- single O2 molecule in an interstitial position in low-density (4.75 g/cm³) amorphous InGaZnO4, site beside a cavity, triplet O2 when q = 0, metal-bonded through only one O, O–Zn bond length 2.45 Å: HSE06 (remark: a learned potential made the glass; not checked against measurements, and a related check on crystals missed; one site in one model; includes a lasting rearrangement of the glass) effective electron correlation energy (U) 0.61 eV